Calculated properties

At the PBEsol level, a 2D sheet of Ga₆TeSe₂S₃ (uniaxial strain ε_xx = -0.8%, x ∥ shortest lattice vector) (remark: doubtful) shows a valence band maximum below the vacuum level of 5.96 eV.

At the PBEsol+U level, a 2D sheet of VS₂ (vanadium(IV) sulfide) (in-plane strain: +1%, biaxial) shows a valence band maximum below the vacuum level of 6.37 eV.

According to PBE, a 2D sheet of Bi₂SeTe₂ (uniaxial strain ε_yy = -1%, y in-plane and ⊥ shortest lattice vector) (remark: doubtful: the k-points may have missed a band edge, or a crossing of bands) has a valence band maximum below the vacuum level of 5.89 eV.

According to PBE, a sheet of Mo3S4Te2 (remark: doubtful) has a valence band maximum below the vacuum level of 4.82 eV.

According to PBEsol, a sheet of NaGaI4 (on the lattice of NaAlI4) has a valence band maximum below the vacuum level of 5.92 eV.

According to LAK, a 2D sheet of Sb₄Se₃Te₃ (uniaxial strain ε_xx = +2.25%, x ∥ shortest lattice vector) has a valence band maximum below the vacuum level of 5.28 eV.

At the LDA+U level, a 2D sheet of MoCrO₆ (remark: doubtful) shows a valence band maximum below the vacuum level of 8.73 eV.

At the PBEsol level, a sheet of GeS (remark: doubtful: it relaxed to a cell whose proportions differ from the given one's by over 8%) shows a valence band maximum below the vacuum level of 4.57 eV.

At the r2SCAN level, a 2D sheet of ScSbSeTe₂ (in-plane strain: +4%, biaxial) (remark: doubtful) shows a valence band maximum below the vacuum level of 5.76 eV.

According to PBE, a sheet of Sb2STe2 (-2.4% biaxial strain in its plane) has a valence band maximum below the vacuum level of 5.01 eV.

At the HSE06@PBE level, a 2D sheet of PbO (plumbous oxide) shows a valence band maximum below the vacuum level of 5.39 eV.

According to PBE, a 2D sheet of ZrSSe (remark: doubtful) has a valence band maximum below the vacuum level of 6.48 eV.

At the HSE06 level, a 2D sheet of Ga₂SeS (remark: doubtful) shows a valence band maximum below the vacuum level of 6.46 eV.

At the RPBE level, a sheet of AuAlSe2 (+0.75% biaxial strain in its plane) (remark: doubtful) shows a valence band maximum below the vacuum level of 5.22 eV.

According to PBE, a 2D sheet of WCu₂S₂Se₂ (in-plane strain: -1.6%, biaxial) (remark: doubtful) has a valence band maximum below the vacuum level of 5.50 eV.

According to r2SCAN, a 2D sheet of PtZrSSe₃ (remark: doubtful) has a valence band maximum below the vacuum level of 5.70 eV.